Calculated properties

HSE06 gives the O_N–Ti_Al complex in wurtzite AlN (charge -1, spin 3/2, about C1 symmetry, nucleus: N with 4 Al at 1.85 to 1.91 Å, 3.51 Å from the atom with the most spin) an isotropic ¹⁴N hyperfine coupling a of 14.4 MHz, an axial ¹⁴N hyperfine coupling b (A∥ = a + 2b) of 1.05 MHz, a quadrupole coupling eQVzz/h of ¹⁴N of -0.25 MHz, a field-gradient asymmetry η of 0.38, a net spin on the atom (in its Voronoi cell) of 0.084 electrons and a net s spin on the atom (in its PAW sphere) of 0.014 electrons.
DD-PBE0 on HSE06 geometries gives the C_B–C_N complex in hexagonal BN (at the measured lattice, charge +1, spin 1/2, about C2v symmetry, nucleus: N with 3 B at 1.43 to 1.46 Å, 2.57 Å from the atom with the most spin, mean of 2 alike) an isotropic ¹⁴N hyperfine coupling a of 0.84 MHz, an axial ¹⁴N hyperfine coupling b (A∥ = a + 2b) of 1.43 MHz, a quadrupole coupling eQVzz/h of ¹⁴N of -0.18 MHz and a net spin on the atom (in its Voronoi cell) of 0.027 electrons.